DFT results

Task: estimate the PET-OMat-S (machine-learned potential) result for monoclinic TaNb2CO2 (space group Cm).
Answer: volume 11 Å³ per atom

Q: What does PET-MAD-S 1.6 (machine-learned potential) give for Au3CuIn4 (space group P2/m) (remark: doubtful: it relaxed to a cell whose proportions differ from the given one's by over 8%)?
A: The volume is 21 Å³ per atom.